Simulation summary

Within r2SCAN+rVV10, the band of the O-H stretch of OH bonded to Hf (the 2nd highest in wavenumber of 3 such; one mode per cell) at the reacting site before the step Hf-O-H* + Zr(NMe2)4 → Hf-O-Zr(NMe2)3* + HNMe2 (earlier: HfCl4 binds at O-H and loses Cl as HCl, then H2O replaces the grafted group's Cl with OH, releasing HCl (three times)) on α-cristobalite SiO2(101) with 4.9 single silanols per nm² (1.6 nm² cell) (remark: not checked against measurements) is found to have a surface-normal component of the infrared intensity per cell of 0.5 km/mol. Within PBEsol, the band of the scissor of CH2 bonded to C and N (mixed with the antisymmetric deformation of CH3 bonded to C; the lower in wavenumber of 2 such; one mode per cell) at the reacting site before the step N-Hf(NH2)(NEtMe)2* + NH3 → N-Hf(NH2)2(NEtMe)* + HNEtMe (earlier: Hf(NEtMe)4 binds at N-H and loses NEtMe as HNEtMe, then NH3 replaces the grafted group's NEtMe with NH2, releasing HNEtMe) on β-Si3N4(0001) surface terminated with 6.0 NH2 and 6.0 NH per nm² (1.5 nm² supercell) (remark: not checked against measurements; rough, from few k-points) is found to have an absolute IR intensity A per cell (E ∥ surface, both directions summed) of 2.1 km/mol. Within rev-vdW-DF2, the band of the rock of CH3 bonded to N (mixed with the antisymmetric deformation of CH3 bonded to N; the highest in wavenumber of 3 such; 4 modes per cell) at the reacting site after the step Ti(NMe2)4 → Ti(NMe2)3* + NMe2* on clean Ir(111) (1.0 nm² supercell) (remark: not checked against measurements; the product may have lower forms) is found to have a surface-normal component of the infrared intensity per cell of 6.9 km/mol. The band of the O-H stretch of hydrogen-bonded OH bonded to two Al (the higher in wavenumber of 2 such; one mode per cell) at the reacting site before the step O-SiMe3* + ZnEt2 → O-ZnEt* + SiMe3Et (earlier: SiMe3(NMe2) binds at O-H and loses NMe2 as HNMe2) on hydroxylated α-Al2O3(0001) surface with 15.3 bridging OH groups per nm² (1.4 nm² supercell) was studied in r2SCAN+rVV10 (remark: not checked against measurements), where its surface-normal component of the infrared intensity per cell equals 140 km/mol.